First-principles data

RPBE ΔSCF on r²SCAN+rVV10 geometries run on pristine Ir(111), N atom (bonded to 2 H and C, and to Ir of the surface) of intact adsorbed MeNH2, adsorbate coverage of 0.98 per nm² (remark: its lab check passed, but had no case like this) finished: core-level N 1s binding energy (from the Fermi level, calibrated to one measured line) = 399.98 eV
r²SCAN ΔSCF on r²SCAN+rVV10 geometries run on amorphous HfO2 bearing 6.7 OH groups per square nanometer, N atom (in C12H33HfN4; bonded to 2 C and Hf; one of 3 alike) of reacted Hf(NEtMe)4 (turned into C12H33HfN4 (with H from the slab, on O)), adsorbate coverage of 0.42 per nm² (remark: its lab check passed, but had no case like this; one small patch, and a learned potential made the glass; other products may be lower) finished: core-level N 1s binding energy (from the vacuum level of the adsorbate-free surface, calibrated to one measured line) = 401.56 eV
r²SCAN ΔSCF on r²SCAN+rVV10 geometries run on TiN(111), with a full layer of NH in the places of the next N, surface N atom (bonded to H and 3 Ti, and to Ti of the adsorbate; donating an H bond to I; 0.1 Å above the adsorbate-free surface's top heavy atom; one of 2 alike) beside the adsorbed product of the step N-H* + TiI4 → N-TiI3* + HI, coverage 1.08 per nm² (remark: its lab check passed, but had no case like this; an idealized termination; the product may have lower forms) finished: core-level N 1s binding energy (from the Fermi level, calibrated to one measured line) = 396.98 eV, core-level N 1s binding-energy shift (relative to the substrate's own line) = -0.24 eV, initial-state part of the N 1s shift (relative to the substrate's own line) = -0.64 eV, final-state (screening) part of the N 1s shift (relative to the substrate's own line) = 0.40 eV
HSE06 ΔSCF on r²SCAN+rVV10 geometries run on hydroxylated bixbyite In2O3(111), with 3.4 bridging OH per nm², N atom (in C8H24N4Ta; bonded to 2 C and Ta) of the adsorbed product of the step O-H* + Ta(NMe2)5 → O-Ta(NMe2)4* + HNMe2, coverage 0.56 per nm² (remark: its lab check passed, but had no case like this; the product may have lower forms) finished: core-level N 1s binding energy (from the vacuum level of the adsorbate-free surface, calibrated to one measured line) = 403.11 eV